Computed values

Ga₃Ir₄La₂Sn [P4̄m2]
functional: r2SCAN
states at the Fermi level: 0.51 per eV per atom

CaCe₂K₃O₆ [C2/m]
functional: r2SCAN+U
states at the Fermi level: 0.66 per eV per atom